Simulation summary

Formula & Symmetry & Method & Magnitude of ms(Pa) with SOC [Bohr magnetons] \\
\hline
Cs₂Ag₂PaTe₄ & C2/m, No. 12 & r2SCAN+rVV10 & 0.98 \\